Computed values

Task: estimate the rev-vdW-DF2//r2SCAN+rVV10 result for the etch step *WBr2 + *Br → WBr3(g) (the W is an adatom, and takes Br from the terrace) on Br-covered W(110) (3.5 Br atoms per nm² on the terrace) (simulation cell with a 1.13 nm² cross-section parallel to the surface) (remark: not checked against measurements; the open-shell product is less sure).
Answer: E_rxn to the isolated products 6.83 eV and ΔE_des of the gaseous product 5.98 eV

Q: What does HSE06 on r2SCAN geometries give for an O atom (of a hydroxyl; neighbours Zn at 1.94 Å (which has 4 O), Ga at 2.02 Å (5 O); H at 0.964 Å; 0.96 Å from the defect) at interstitial H (charge -1; as a hydroxyl; nearest metals Zn at 2.4 Å, Zn at 2.4 Å, Ga at 2.5 Å, In at 2.9 Å and Ga at 2.9 Å) in amorphous InGaZnO4 of low density (5.53 g/cm³) (remark: such values missed their lab check; a learned potential made the glass; metals trap two of the electrons, and in HSE06 such forms are almost never as stable as charge +1; includes a lasting rearrangement of the glass; the sign means little, as η is near 1)?
A: The C_Q (e²qQ/h) of ¹⁷O is 6.69 MHz and the ηQ is 0.82.

Task: estimate the transition-state theory on r2SCAN+rVV10 result for tetrakis(dimethylamido)hafnium adsorbed on a full inhibitor layer of ethanol (bound by EtOH → C2H5O* + ½ H2; 5.9 per nm²) on clean (110) surface of molybdenum (cell footprint 1.54 nm²) (remark: not checked against measurements; with estimated vibrations).
Answer: base-10 logarithm of the rate constant for desorption of the intact molecule in s⁻¹ at 150 °C 12.9

Q: What does transition-state theory on HSE06-D3(BJ)//r2SCAN+rVV10 give for (1-ethyl-1,4-cyclohexadiene)(ethylbenzene)ruthenium adsorbed on a full inhibitor layer of acetic acid (bound by AcOH + NH2* → C2H3O2* + NH3; 4.3 per nm²), less one molecule per cell, on non-crystalline Si₃N₄ with 4.3 surface NH₂ and 4.3 surface NH per square nanometer (1.16 nm² supercell, gas pressure 10 Pa) (remark: not checked against measurements; crowded by its periodic images; one patch of a glass that a learned potential made; the slab has a lower form; with estimated vibrations)?
A: The log10 θ_mol,eq (fractional, non-reactive) at 250 °C is -6.4.